| crystal | symmetry | case | method | remark | result |
|---|---|---|---|---|---|
| Tc₂P₃ | C2/m, #12 | Va_Tc (q = 0) (6-fold site), 30-atom simulation cell | r2SCAN+rVV10 | - | density of states within about 0.4 eV of the Fermi level 0.326 states/eV per atom |
| Co₃Al₄ | C2/m, #12 | - | DFT (PBEsol) | - | density of states within about 0.4 eV of the Fermi level 0.715 states/eV per atom |
| SrAu6Ge | R-3m | - | HSE06 hybrid DFT | - | density of states within about 0.2 eV of the Fermi level 0.281 states/eV per atom |
| Cu2ZnGeTe4 | I-42m | Si substituting for Ge, 1 in 4 | HSE06 hybrid DFT | doubtful: it includes the strain energy of another functional's geometry | substitution energy -0.07 eV |